Sc3IrC4 (Immm) by r2SCAN meta-GGA -> permittivity at 633 nm (ε1) 9.6, permittivity at 633 nm (ε2) 10
SrPt2Al3 (C2/m) by r2SCAN meta-GGA -> permittivity at 633 nm (ε1) -11, permittivity at 633 nm (ε2) 11
Pt2AuGa4 (C2/m) by r2SCAN meta-GGA -> permittivity at 633 nm (ε1) -8.5, permittivity at 633 nm (ε2) 9.7
Sc3FeZn2 (P4/mmm) by r2SCAN meta-GGA -> permittivity at 633 nm (ε1) 2.5, permittivity at 633 nm (ε2) 11
Sr3In9Ge2 (Immm) by r2SCAN meta-GGA -> permittivity at 633 nm (ε1) -7.1, permittivity at 633 nm (ε2) 23
Nb4GaC2 (R-3m) by r2SCAN meta-GGA -> permittivity at 633 nm (ε1) 9.4, permittivity at 633 nm (ε2) 26
TiNiCu (I4mm) by r2SCAN meta-GGA -> permittivity at 633 nm (ε1) 15, permittivity at 633 nm (ε2) 20
Y6As2PTe3 (C2/m) by r2SCAN+rVV10 -> permittivity at 633 nm (ε1) 5.8, permittivity at 633 nm (ε2) 4.5
wurtzite HgS by r2SCAN+rVV10 -> permittivity at 633 nm (ε1) 7.8, permittivity at 633 nm (ε2) 2.8
ScTa2Ru3 (P4/mmm) by r2SCAN meta-GGA -> permittivity at 633 nm (ε1) 13, permittivity at 633 nm (ε2) 22
Ir2AlB2 (I4/mmm) by r2SCAN meta-GGA -> permittivity at 633 nm (ε1) 5.6, permittivity at 633 nm (ε2) 4.3
LaY4S6 (Cmcm) by r2SCAN meta-GGA -> permittivity at 633 nm (ε1) -1.9, permittivity at 633 nm (ε2) 3.7
Mg14AgAl (P4/mmm) by r2SCAN meta-GGA -> permittivity at 633 nm (ε1) -31, permittivity at 633 nm (ε2) 10
Ta2IrS6 (C2/m) by r2SCAN+rVV10 -> permittivity at 633 nm (ε1) 10, permittivity at 633 nm (ε2) 4.3
CaCu5-type NdIr5 by r2SCAN meta-GGA -> permittivity at 633 nm (ε1) -15, permittivity at 633 nm (ε2) 22
SmPtGe2 (Immm) by r2SCAN meta-GGA -> permittivity at 633 nm (ε1) 5.2, permittivity at 633 nm (ε2) 19
CaMg3Pd4 (P4/mmm) by r2SCAN meta-GGA -> permittivity at 633 nm (ε1) -8.2, permittivity at 633 nm (ε2) 9.6
ErNiIn (P-62m) by r2SCAN meta-GGA -> permittivity at 633 nm (ε1) 1.7, permittivity at 633 nm (ε2) 18
BaPd2PtIn4 (R-3m) by r2SCAN meta-GGA -> permittivity at 633 nm (ε1) -9.1, permittivity at 633 nm (ε2) 11
NpBi (Fm-3m) by r2SCAN+rVV10 -> permittivity at 633 nm (ε1) 8.9, permittivity at 633 nm (ε2) 11
La3Ir3Si (C2/m) by r2SCAN meta-GGA -> permittivity at 633 nm (ε1) 4.7, permittivity at 633 nm (ε2) 22
MnCo2 (Fd-3m) by r2SCAN meta-GGA -> permittivity at 633 nm (ε1) -2.7, permittivity at 633 nm (ε2) 21
Sr2Au3Al4Sn (P-4m2) by r2SCAN meta-GGA -> permittivity at 633 nm (ε1) -7.4, permittivity at 633 nm (ε2) 17
Mg2Ag3Ga8 (C2/m) by r2SCAN meta-GGA -> permittivity at 633 nm (ε1) -20, permittivity at 633 nm (ε2) 30